Calculations on a surface N atom (bonded to 2 H and Al, and to W of the adsorbate; donating an H bond to N; 0.2 Å above the adsorbate-free surface's top heavy atom) beside reacted WF6 (split into F5H2NW (with NH2 from the slab, on N) and F (on Al)) on AlN(10-10), with one NH2 on each top Al and one H on each top N (coverage 1.08 per nm²) with r2SCAN on r2SCAN+rVV10 geometries (remark: other products may be lower) yield a ground-state Bader charge of N of -1.52 e and a final-state partial charge on N from Bader analysis, including the charge of the core hole of -1.42 e.

Calculations on a surface N atom (bonded to 5 Ti, and to Ta of the adsorbate; 0.1 Å above the adsorbate-free surface's top heavy atom) beside intact adsorbed TaF5 on bare TiN(100) (coverage 0.86 per nm²) with r2SCAN on r2SCAN+rVV10 geometries yield a ground-state Bader charge of N of -1.83 e and a final-state partial charge on N from Bader analysis, including the charge of the core hole of -1.53 e.

Calculations on an N atom (in a molecule with no bond to the surface; bonded to 2 C and Ta; N-C 1.45 Å, N-Ta 1.98 Å) of intact adsorbed Ta(NMe2)5 on hydroxylated α-Al₂O₃ (0001) facet with bridge-bonded OH at a surface concentration of 15.3/nm² (areal coverage of 0.73 per square nanometer) with r2SCAN on r2SCAN+rVV10 geometries yield a ground-state Bader charge of N of -1.29 e, a final-state partial charge on N from Bader analysis, including the charge of the core hole of -1.20 e and a core-hole-induced increase in the adsorbate's Bader electron count (overestimates CT) of 0.05.

Calculations on an N atom (bonded to 2 H and C, and to Si of the surface) of intact adsorbed aniline on pristine β-Si₃N₄(101̄0) (areal coverage of 0.76 per square nanometer) with r2SCAN on r2SCAN+rVV10 geometries (remark: at best metastable, as a reacted form is lower; a bond of the surface opens) yield a ground-state Bader charge of N of -1.42 e, a final-state partial charge on N from Bader analysis, including the charge of the core hole of -1.35 e and a core-hole-induced increase in the adsorbate's Bader electron count (overestimates CT) of 0.18.

With r2SCAN on r2SCAN+rVV10 geometries, we obtain for an N atom (in C9H16HfN2; bonded to 2 C and Hf, and to Hf of the surface; N-C 1.38 to 1.47 Å, N-Hf 2.30 Å, N-surface Hf 2.37 Å) of the adsorbed product of the step O-Hf(C5H5)(NMe2)2* + O → O-Hf(C5H5)(NMe2)(NMeCH2)* + OH (earlier: HfCp(NMe2)3 binds at O-H and loses NMe2 as HNMe2) on surface-hydroxylated m-HfO₂(1̄11) (2.3 OH_t and 2.3 OH_br per nm²) (areal coverage of 0.76 per square nanometer) (remark: the product may have lower forms) a ground-state Bader charge of N of -1.36 e, a final-state partial charge on N from Bader analysis, including the charge of the core hole of -1.24 e and a core-hole-induced increase in the adsorbate's Bader electron count (overestimates CT) of 0.23.

Calculations on an N atom (bonded to 2 C and Si, and to Ga of the surface) of intact adsorbed SiH3(NiPr2) on clean (101̄0) surface of GaN (areal coverage of 1.01 per square nanometer) with r2SCAN on r2SCAN+rVV10 geometries (remark: at best metastable, as a reacted form is lower) yield a ground-state Bader charge of N of -1.46 e, a final-state partial charge on N from Bader analysis, including the charge of the core hole of -1.30 e and a core-hole-induced increase in the adsorbate's Bader electron count (overestimates CT) of 0.23.

Calculations on the N_O–Al_Mg pair in rock-salt magnesium monoxide (charge 0, atom: N with 1 Al at 1.90 Å and 5 Mg at 2.07 to 2.14 Å, part of the defect) with r²SCAN yield a ground-state Bader charge of N of -2.33 e.

Calculations on an N atom (bonded to 2 C and Sn; one of 3 alike) of intact adsorbed Sn(NMe2)4 on fluorine-terminated (101) surface of α-cristobalite SiO₂ with 4.9 F atoms/nm² (areal coverage of 0.61 per square nanometer) with r2SCAN on r2SCAN+rVV10 geometries yield a ground-state Bader charge of N of -1.25 e, a final-state partial charge on N from Bader analysis, including the charge of the core hole of -1.17 e, a core-hole-induced increase in the adsorbate's Bader electron count (overestimates CT) of 0.06 and a peak-to-peak variation of the initial-state nitrogen 1s shift among like atoms of 0.22 eV.